First-principles data

Q: What does PBE+D3(BJ) give for Br6CdCs2Pb in #225 ((001) biaxial strain, ε∥ = +2%, ε⊥ = 0)?
A: The conduction-band effective mass is 0.27 m0.

Task: estimate the r2SCAN result for ordered Sn0.5Si0.25Ge0.25O2 in #65.
Answer: conduction-band effective mass 0.25 m0

Q: What does LDA give for NaCl-type SSr (under 4.5 GPa pressure)?
A: The conduction-band effective mass is 0.38 m0.

Q: What does LDA give for ordered PbZr0.5Ti0.5O3 in #107?
A: The conduction-band effective mass is 0.78 m0.

Task: estimate the PBEsol result for O4PbS in #31.
Answer: conduction-band effective mass 0.77 m0

Q: What does PBEsol give for ordered In0.6Al0.4Sb in #119 (remark: doubtful: the gap is so narrow that the bands may be inverted)?
A: The conduction-band effective mass is 0.02 m0.

Q: What does LDA give for zincblende CGe?
A: The conduction-band effective mass is 0.33 m0.

Q: What does GLLB-SC give for GeSi5N8 in Pm?
A: The conduction-band effective mass is 0.43 m0.

Task: estimate the r2SCAN+D3(BJ) result for ordered W0.5Mo0.5SeTe in #187.
Answer: conduction-band effective mass 0.64 m0

Q: What does AM05 give for Ga2N5Sc2Y in #44?
A: The conduction-band effective mass is 0.28 m0.

Task: estimate the vdW-DF-cx result for B4N3P in #38.
Answer: conduction-band effective mass 0.33 m0

Task: estimate the PBE result for ordered In0.75Al0.25P in #38 (+2% [010] uniaxial strain, lateral dimensions fixed).
Answer: conduction-band effective mass 0.07 m0

Task: estimate the PBEsol result for HfO4Si in #4 (-2% (001) biaxial strain).
Answer: conduction-band effective mass 0.65 m0

Task: estimate the PBEsol result for Rb2CsScF6 in I4/m (+1.2% biaxial strain in the (110) plane).
Answer: conduction-band effective mass 0.51 m0

Task: estimate the rSCAN result for ordered Mg0.5Zn0.5SiO3 in #8.
Answer: conduction-band effective mass 0.39 m0

Q: What does PBEsol give for La2O6ScY in #164?
A: The conduction-band effective mass is 0.50 m0.

Q: What does r2SCAN+D3(BJ)-ATM give for ordered ZnS0.6Se0.4 in #160 (under 1 GPa pressure)?
A: The conduction-band effective mass is 0.18 m0.

Task: estimate the PBE+D3(BJ) result for AgF2I2Y in #160 (remark: doubtful).
Answer: conduction-band effective mass 0.53 m0

Task: estimate the PBEsol result for a two-dimensional (2D) nanosheet of PSi (biaxially strained in plane by -1%) (remark: doubtful: the result may have an error that comes from the set-up or the analysis).
Answer: conduction-band effective mass 0.35 m0

Q: What does PBE give for AlGaO4Zn in #160 (under uniaxial strain of +3% in the [11-20] direction)?
A: The conduction-band effective mass is 0.25 m0.

Q: What does PBEsol give for a sheet of HfTiS6 (+2% biaxial strain in its plane)?
A: The conduction-band effective mass is 0.61 m0.

Task: estimate the PBE result for ordered Sc0.5Ga0.5BN2 in #111.
Answer: conduction-band effective mass 1.09 m0

Task: estimate the LAK result for GePb3Se4 in #123.
Answer: conduction-band effective mass 0.22 m0

Q: What does r2SCAN give for C7Ge in #215 (+1% (001) biaxial strain)?
A: The conduction-band effective mass is 0.40 m0.

Q: What does r2SCAN+D3(BJ) give for BaCuFS in #129?
A: The conduction-band effective mass is 0.48 m0.

Task: estimate the PBE result for ordered NaCl0.6I0.4 in #12 (+0.5% (001) biaxial strain).
Answer: conduction-band effective mass 0.35 m0

Task: estimate the LDA result for Ge2Sc2S5 in P-3m1.
Answer: conduction-band effective mass 0.36 m0

Task: estimate the PBE result for ScAlN2 in R-3m.
Answer: conduction-band effective mass 0.36 m0

Q: What does PBEsol give for AsClInLi in #160?
A: The conduction-band effective mass is 0.09 m0.

Q: What does LAK give for cubic perovskite F3MnRb in #221?
A: The conduction-band effective mass is 0.47 m0.

Task: estimate the LDA result for ordered Ge0.5Si0.5O2 in #5 (under uniaxial strain of -1.5% in the [001] direction).
Answer: conduction-band effective mass 0.62 m0

Task: estimate the PBE result for CGe2O6 in #21 (under 7.5 GPa pressure).
Answer: conduction-band effective mass 0.49 m0